{"formula": "α-cristobalite SiO₂(101) surface with 4.9 single silanols/nm²", "case": "etch step (*O)3Si(OCH3) + HF(g) → (*O)3SiF + CH3OH(g) (HF replacing OCH3), 1.63 nm² slab model", "xc": "transition-state theory on HSE06-D3(BJ)//r²SCAN+rVV10 with a ωB97M-V cluster correction", "remark": "r2SCAN+rVV10 missed its lab check on barriers", "log₁₀[r(1 Torr, 250 °C)/s⁻¹] for reaction from the gas phase (r per free site)": -3.4, "log₁₀[r(1 Torr, 600 °C)/s⁻¹] for reaction from the gas phase (r per free site)": -1.2, "log10 of the elementary-step rate constant in s⁻¹ from the adsorbed state at T = 25 °C": -7.7, "log10 of the elementary-step rate constant in s⁻¹ from the adsorbed state at T = 250 °C": 0.9, "log10 of the elementary-step rate constant in s⁻¹ from the adsorbed state at T = 600 °C": 5.5}
{"formula": "H-terminated Ge(100)-(2×1) (one H per dimer atom)", "case": "etch step (*Ge)GeF3 + H2O(g) → *GeH + GeF3(OH)(g) (H2O breaking the last Ge-Ge back bond; once the site has reacted with 2 HF), 1.28 nm² slab model", "xc": "transition-state theory on rev-vdW-DF2//r²SCAN+rVV10", "remark": "r2SCAN+rVV10 missed its lab check on barriers", "log₁₀[r(1 Torr, 25 °C)/s⁻¹] for reaction from the gas phase (r per free site)": -27.1, "log₁₀[r(1 Torr, 250 °C)/s⁻¹] for reaction from the gas phase (r per free site)": -14.6, "log₁₀[r(1 Torr, 600 °C)/s⁻¹] for reaction from the gas phase (r per free site)": -7.7, "log10 of the elementary-step rate constant in s⁻¹ from the adsorbed state at T = 25 °C": -22.0, "log10 of the elementary-step rate constant in s⁻¹ from the adsorbed state at T = 250 °C": -7.7, "log10 of the elementary-step rate constant in s⁻¹ from the adsorbed state at T = 600 °C": -0.1}
{"formula": "Si(001)-(2×1):H surface with SB steps of the rebonded type, bare only at the reaction site", "case": "reaction Sb(CH3)3(g) → Sb(CH3)2* + CH3* (dissociative adsorption) at two neighbouring rebonded atoms at a step's foot (bare Si and bare Si), lateral cell area of 4.73 nm²", "xc": "transition-state theory on rev-vdW-DF2//r²SCAN+rVV10", "remark": "r2SCAN+rVV10 missed its lab check on barriers", "log10 of the gas-surface reaction rate in s⁻¹ per free site at a reactant gas pressure of 1 Torr and 400 °C": 2.4, "log10 of the gas-surface reaction rate in s⁻¹ per free site at a reactant gas pressure of 1 Torr and 600 °C": 2.1, "log10 of the gas-surface reaction rate in s⁻¹ per free site at a reactant gas pressure of 1 Torr and 800 °C": 2.0, "log10 of the gas-surface reaction rate in s⁻¹ per free site at a reactant gas pressure of 1 Torr and 1000 °C": 1.9, "log10 k_ads→TS (k in s⁻¹) at 400 °C": 3.6, "log10 k_ads→TS (k in s⁻¹) at 600 °C": 5.6}
{"formula": "hydrogen-passivated (2×1) reconstruction of the silicon (001) surface, outside the reaction site", "case": "reaction Si2H6(g) → SiH3* + SiH3* (dissociative adsorption; SiH3 goes to the Ge atom and SiH3 to the Si atom) at neighbouring atoms of two dimers in one row (bare Si and bare Ge), lateral cell area of 2.36 nm²", "xc": "transition-state theory on RPBE//r²SCAN+rVV10", "remark": "r2SCAN+rVV10 missed its lab check on barriers", "log10 of the gas-surface reaction rate in s⁻¹ per free site at a reactant gas pressure of 1 Torr and 400 °C": -2.9, "log10 of the gas-surface reaction rate in s⁻¹ per free site at a reactant gas pressure of 1 Torr and 600 °C": -1.8, "log10 of the gas-surface reaction rate in s⁻¹ per free site at a reactant gas pressure of 1 Torr and 800 °C": -1.1, "log10 of the gas-surface reaction rate in s⁻¹ per free site at a reactant gas pressure of 1 Torr and 1000 °C": -0.5}
{"formula": "β-Si₃N₄(0001) terminated with 6.0 NH₂ and 6.0 NH groups per nm²", "case": "reaction N-H* + AlMe2Cl → N-AlMeCl* + CH4 (first ligand exchange), lateral cell area of 1.50 nm²", "xc": "transition-state theory on HSE06-D3(BJ)//r²SCAN+rVV10", "remark": "r2SCAN+rVV10 missed its lab check on barriers", "log10 of the gas-surface reaction rate in s⁻¹ per free site at a reactant gas pressure of 1 Torr and 400 °C": 2.9, "log10 k_ads→TS (k in s⁻¹) at 100 °C": -5.1, "log10 k_ads→TS (k in s⁻¹) at 200 °C": -1.3, "log10 k_ads→TS (k in s⁻¹) at 300 °C": 1.2, "log10 k_ads→TS (k in s⁻¹) at 400 °C": 3.0}